Task: estimate the PBEsol result for cubic CrPd12 (Im-3, no. 204) (remark: not the ground state).
Answer: density 11.48 g/cm³, mean distance to the nearest neighbour 2.602 Å, lattice constant a 7.271 Å and mean distance from the Cr site to its 12 nearest neighbours 2.602 Å